Within r²SCAN, η-Mn3N2 [I4/mmm] is found to have a one-dimensional rms displacement of Mn atoms at 0 K of 0.041 Å and a one-dimensional rms displacement of N atoms at 0 K of 0.054 Å. ZrPdKF7 [Pnna] was studied in r²SCAN, where its one-dimensional rms displacement of K atoms at 0 K equals 0.067 Å, its one-dimensional rms displacement of Pd atoms at 0 K equals 0.038 Å, its one-dimensional rms displacement of Zr atoms at 0 K equals 0.037 Å and its one-dimensional rms displacement of F atoms at 0 K equals 0.069 Å. Within r2SCAN+rVV10, SnMgTe2 [P3m1] is found to have a one-dimensional rms displacement of Mg atoms at 0 K of 0.064 Å, a one-dimensional rms displacement of Sn atoms at 0 K of 0.047 Å and a one-dimensional rms displacement of Te atoms at 0 K of 0.044 Å. HfCoLa2O6 [P2_1/c] was studied in r2SCAN+U, where its one-dimensional rms displacement of La atoms at 0 K equals 0.034 Å, its one-dimensional rms displacement of Co atoms at 0 K equals 0.040 Å, its one-dimensional rms displacement of Hf atoms at 0 K equals 0.028 Å and its one-dimensional rms displacement of O atoms at 0 K equals 0.058 Å. Within r²SCAN, ordered Hf0.25Zr0.75O2 [P-1] is found to have a one-dimensional rms displacement of Hf atoms at 0 K of 0.027 Å, a one-dimensional rms displacement of Zr atoms at 0 K of 0.031 Å and a one-dimensional rms displacement of O atoms at 0 K of 0.053 Å. Within r²SCAN, Ba9Ge4O [I4/m] is found to have a one-dimensional rms displacement of Ba atoms at 0 K of 0.047 Å, a one-dimensional rms displacement of Ge atoms at 0 K of 0.051 Å and a one-dimensional rms displacement of O atoms at 0 K of 0.071 Å. Sr2AgCuO4 [P4/mmm] was studied in r²SCAN, where its one-dimensional rms displacement of Ag atoms at 0 K equals 0.038 Å, its one-dimensional rms displacement of Sr atoms at 0 K equals 0.039 Å, its one-dimensional rms displacement of Cu atoms at 0 K equals 0.038 Å and its one-dimensional rms displacement of O atoms at 0 K equals 0.062 Å. Within r2SCAN+rVV10, AgErBaSe3 [Cmcm] is found to have a one-dimensional rms displacement of Ag atoms at 0 K of 0.046 Å, a one-dimensional rms displacement of Ba atoms at 0 K of 0.042 Å, a one-dimensional rms displacement of Er atoms at 0 K of 0.036 Å and a one-dimensional rms displacement of Se atoms at 0 K of 0.043 Å. TiSi2O6 [C2/c] was studied in r²SCAN, where its one-dimensional rms displacement of Ti atoms at 0 K equals 0.038 Å, its one-dimensional rms displacement of Si atoms at 0 K equals 0.041 Å and its one-dimensional rms displacement of O atoms at 0 K equals 0.056 Å. Zn3Ti3N [Fd-3m] was studied in r²SCAN, where its one-dimensional rms displacement of Ti atoms at 0 K equals 0.041 Å, its one-dimensional rms displacement of Zn atoms at 0 K equals 0.041 Å and its one-dimensional rms displacement of N atoms at 0 K equals 0.052 Å. Ho2Te4O11 [C2/c] was studied in r²SCAN, where its one-dimensional rms displacement of Ho atoms at 0 K equals 0.032 Å, its one-dimensional rms displacement of Te atoms at 0 K equals 0.034 Å and its one-dimensional rms displacement of O atoms at 0 K equals 0.060 Å. Ga2CaBa2P4 [C2/m] was studied in r2SCAN+rVV10, where its one-dimensional rms displacement of Ba atoms at 0 K equals 0.041 Å, its one-dimensional rms displacement of Ca atoms at 0 K equals 0.051 Å, its one-dimensional rms displacement of Ga atoms at 0 K equals 0.044 Å and its one-dimensional rms displacement of P atoms at 0 K equals 0.052 Å. SrS2C2N2 [C2/c] was studied in r²SCAN, where its one-dimensional rms displacement of Sr atoms at 0 K equals 0.047 Å, its one-dimensional rms displacement of C atoms at 0 K equals 0.067 Å, its one-dimensional rms displacement of N atoms at 0 K equals 0.074 Å and its one-dimensional rms displacement of S atoms at 0 K equals 0.069 Å. Within r2SCAN+U, CoCuO3 [R-3] is found to have a one-dimensional rms displacement of Cu atoms at 0 K of 0.035 Å, a one-dimensional rms displacement of Co atoms at 0 K of 0.032 Å and a one-dimensional rms displacement of O atoms at 0 K of 0.049 Å. CsMnCl3 [R-3m] was studied in r2SCAN+U+rVV10, where its one-dimensional rms displacement of Cs atoms at 0 K equals 0.051 Å, its one-dimensional rms displacement of Mn atoms at 0 K equals 0.051 Å and its one-dimensional rms displacement of Cl atoms at 0 K equals 0.063 Å. Within r²SCAN, Ti4Ba2O9F2 [C2/m] is found to have a one-dimensional rms displacement of Ba atoms at 0 K of 0.037 Å, a one-dimensional rms displacement of Ti atoms at 0 K of 0.040 Å, a one-dimensional rms displacement of O atoms at 0 K of 0.056 Å and a one-dimensional rms displacement of F atoms at 0 K of 0.061 Å. KBS2 [R-3c] was studied in r²SCAN, where its one-dimensional rms displacement of K atoms at 0 K equals 0.071 Å, its one-dimensional rms displacement of B atoms at 0 K equals 0.067 Å and its one-dimensional rms displacement of S atoms at 0 K equals 0.067 Å. MnY2Te4 [Fd-3m] was studied in r2SCAN+rVV10, where its one-dimensional rms displacement of Y atoms at 0 K equals 0.044 Å, its one-dimensional rms displacement of Mn atoms at 0 K equals 0.051 Å and its one-dimensional rms displacement of Te atoms at 0 K equals 0.042 Å. Within r2SCAN+rVV10, Bi2InLiK2 [Ibam] is found to have a one-dimensional rms displacement of K atoms at 0 K of 0.068 Å, a one-dimensional rms displacement of Li atoms at 0 K of 0.101 Å, a one-dimensional rms displacement of In atoms at 0 K of 0.043 Å and a one-dimensional rms displacement of Bi atoms at 0 K of 0.039 Å. Within r²SCAN, NiAs-type IrSn [P63/mmc] is found to have a one-dimensional rms displacement of Ir atoms at 0 K of 0.031 Å and a one-dimensional rms displacement of Sn atoms at 0 K of 0.035 Å. ordered W0.875Mo0.125Se2 [P-6m2] was studied in r2SCAN+rVV10, where its one-dimensional rms displacement of W atoms at 0 K equals 0.027 Å, its one-dimensional rms displacement of Mo atoms at 0 K equals 0.031 Å and its one-dimensional rms displacement of Se atoms at 0 K equals 0.036 Å. YAl3O6 [C2/c] was studied in r²SCAN, where its one-dimensional rms displacement of Y atoms at 0 K equals 0.034 Å, its one-dimensional rms displacement of Al atoms at 0 K equals 0.042 Å and its one-dimensional rms displacement of O atoms at 0 K equals 0.052 Å. Within r²SCAN, AlIrY [Pnma] is found to have a one-dimensional rms displacement of Y atoms at 0 K of 0.039 Å, a one-dimensional rms displacement of Ir atoms at 0 K of 0.032 Å and a one-dimensional rms displacement of Al atoms at 0 K of 0.051 Å. Within r²SCAN, RuLa2BaO7 [P2_1/c] is found to have a one-dimensional rms displacement of Ba atoms at 0 K of 0.038 Å, a one-dimensional rms displacement of La atoms at 0 K of 0.034 Å, a one-dimensional rms displacement of Ru atoms at 0 K of 0.031 Å and a one-dimensional rms displacement of O atoms at 0 K of 0.061 Å.